Simulation summary

bismuth monotelluride [P-3m1, No. 164] was studied in HSE06 with spin-orbit coupling, where its narrowing of HSE06's band gap by spin-orbit coupling equals 0.00 eV. The (0 0 1) facet of Mg2Rh3P3 [Immm, No. 71] was studied in r2SCAN, where its surface energy equals 0.76 J/m2. Within r²SCAN+U, Ca8La8CuCo7Nb8O48 [P1] is found to have a shear modulus of 55 GPa and a Young's modulus of 149 GPa. The (1 1 6) facet of CaAl2Si2 [I4/mmm, No. 139] was studied in r2SCAN, where its work function equals 3.66 eV. Neutral V(O) in Ca5Co3Si4O16 [P-1, No. 2] (O-rich) was studied in r²SCAN+U, where its formation energy equals 5.91 eV. Within r2SCAN, InSb2S4I [C2/m, No. 12] (temperature: 300, carriers: holes, doping: 19) is found to have a ratio of the best axis's peak power factor with holes at 300 K by AMSET to the worst axis's at that doping of 2.7, a peak figure of merit with holes at 300 K for an assumed lattice of 0.29, a holes' deformation potential of 2.5 eV and an electronic permittivity, as AMSET was given it of 8.9. Within r²SCAN+rVV10, ordered NdTe0.2Se0.8 [C2/m, No. 12] is found to have an elongation of the equilibrium shape of 1, a flatness of the equilibrium shape of 1.003, a share of the equilibrium shape on its main form of face of 67 %, a mean surface energy of the equilibrium shape of 0.64 J/m², a formation energy of a 5 nm particle of -1.876 eV per atom and a sphericity of the equilibrium shape of 0.81. The (105) surface of alpha-ThSi2-type LaGe2 [I41/amd] was studied in r2SCAN, where its adsorption energy of whole H2 in r2SCAN equals -0.14 eV. Within r2SCAN, Eu2ZnSn3 [P63/mmc, No. 194] is found to have a shear modulus of 28 GPa and a Young's modulus of 70 GPa. Within r2SCAN, AuInTe2 [I-42m, No. 121] is found to have a density of 6.74 g/cm³, an energy above competing phases of -18 meV/atom and a cohesive energy of 2.92 eV/atom. The (1 1 6) facet of Ni2Pd [I41/amd, No. 141] was studied in r2SCAN, where its work function equals 4.72 eV. Within the study of adsorption in HSE06+D4 (starting from r²SCAN's structures), the (1 0 0) facet of MgTi3N4 [Pm-3m, No. 221] (remark: on one of two sides that nearly tie) is found to have an adsorption energy of O by HSE06+D4 of -0.054 eV. Pd4Cu5Sb [P-1, No. 2] was studied in r2SCAN, where its net magnetic moment equals 0.00 μB/atom. Within r2SCAN, the (10-14) surface of CaHfSb2 [R-3m] is found to have a work function of 4.10 eV. ScSbO4 [Cmmm, No. 65] was studied in r2SCAN, where its volume equals 11.9 Å³/atom. BiMg2O2(PO4) [Cmcm, No. 63] was studied in r2SCAN, where its density equals 5.19 g/cm³, its energy above competing phases equals -5 meV/atom and its cohesive energy equals 5.11 eV/atom. Within G₀W₀@r²SCAN (with r²SCAN's spin-orbit coupling added), Bi2TiO5 [Cmc21, No. 36] is found to have a calculated least direct gap by G0W0 with spin-orbit coupling of 4.07 eV and a calculated excess of the least direct gap over the band gap by G0W0 with spin-orbit coupling of 0.21 eV. The (0 1 0) facet of wolframite-type manganese molybdate was studied in r²SCAN+U, where its surface energy equals 0.48 J/m2. Within r²SCAN+U, at the ground state's structure, CaY2BeO5 [Pna21, No. 33] is found to have an estimated depth of Ce³⁺'s 5d level below the conduction band of 0.21 eV. The (1 0 1) facet of dysprosium(III) selenide [Pnma, No. 62] was studied in r²SCAN+rVV10, where its surface energy equals 0.84 J/m2. MgInAlTe4 [I-4] was studied in HSE06, where its calculated band gap equals 2.27 eV. Tb2ZrAl9 [P4/mmm, No. 123] was studied in r2SCAN, where its formation energy equals -0.47 eV/atom. The (30-32) surface of ScRuSn [P-62m] was studied in r2SCAN, where its surface energy equals 1.44 J/m2. SrMg9Zn2 [I41/amd, No. 141] was studied in r2SCAN, where its shear modulus equals 31 GPa and its Young's modulus equals 74 GPa.